Calculated properties

Within r²SCAN, Pd2S2SeTe (P21, #4) (pressure: 8 GPa) is found to have a density of states within about 0.4 eV of the Fermi energy of 0.524 states/eV per atom.
Within GFN1-xTB (tight binding), O5Ti3 (C2/m, #12) is found to have a density of states within about 0.4 eV of the Fermi energy of 0.862 states/eV per atom.
GePdPtSi (Pm, #6) (-3.6% strain along the [001] axis, no transverse cell relaxation) was studied in PBE, where its density of states within about 0.4 eV of the Fermi energy equals 0.270 states/eV per atom, its strain energy Es equals 16.12 meV atom⁻¹ and its uniaxial stress (tension positive) equals -9.253 GPa.
MoO8TiWZr (Pm, #6) was studied in PBEsol, where its density of states within about 0.4 eV of the Fermi energy equals 0.496 states/eV per atom and its spin polarization around the Fermi energy equals 14.50 %.
Sn2GeSi4 (R3m) (+1% biaxial strain in the (0001) plane) was studied in PBE, where its density of states within about 0.4 eV of the Fermi energy equals 0.132 states/eV per atom, its strain energy Es equals 1.983 meV atom⁻¹ and its mean in-plane stress (negative in compression) equals 1.336 GPa.
Within PW91, C8Hf5Nb3 (P4mm, #99) is found to have a density of states within about 0.4 eV of the Fermi energy of 0.255 states/eV per atom.
S7SeTiW3 (P3m1, #156) was studied in rev-vdW-DF2, where its density of states within about 0.4 eV of the Fermi energy equals 0.160 states/eV per atom.
Ge5Sn3 (Pm, #6) (pressure: 0.5 GPa) was studied in LDA, where its density of states within about 0.4 eV of the Fermi energy equals 0.091 states/eV per atom.
AlFe2 (Cmmm, #65) was studied in PBE, where its density of states within about 0.4 eV of the Fermi energy equals 0.750 states/eV per atom and its largest single-site spin moment (m_max) equals 1.992 Bohr magnetons.
NbSe8Zr3 (Pmm2, #25) (in the NbMo3Se8 lattice) was studied in GFN1-xTB (tight binding) (remark: doubtful: it relaxed to a cell whose proportions differ from the given one's by over 8%), where its density of states within about 0.4 eV of the Fermi energy equals 0.841 states/eV per atom.
Al8Ti3W (Amm2, #38) was studied in SCAN, where its density of states within about 0.4 eV of the Fermi energy equals 0.484 states/eV per atom.
Within PBEsol, MoNb3O8 (Cmmm, #65) ((100) biaxial strain, ε = -1%) is found to have a density of states within about 0.4 eV of the Fermi energy of 0.456 states/eV per atom, a spin polarization around the Fermi energy of 0.69 % and a largest single-site spin moment (m_max) of 0.683 Bohr magnetons.
NbS8W3 (P-6m2, #187) was studied in SCAN, where its density of states within about 0.4 eV of the Fermi energy equals 0.183 states/eV per atom.
BrNSb4 (P3m1, #156) (in the Sb4NI lattice) was studied in PBE, where its density of states within about 0.4 eV of the Fermi energy equals 0.398 states/eV per atom.
BSCCO-2212 (Bi2CaCu2O8Sr2) (I4/mmm, #139) (pressure: 1.5 GPa) was studied in r²SCAN, where its density of states within about 0.4 eV of the Fermi energy equals 0.156 states/eV per atom.
Within PBEsol, N2NbTa (P-6m2, #187) (25% unlike-species pairs, P-6m2 ordering) is found to have a density of states within about 0.4 eV of the Fermi energy of 0.189 states/eV per atom and a configurational energy relative to the ordered P-3m1 structure containing 25% unlike pairs of 0.336 meV atom⁻¹.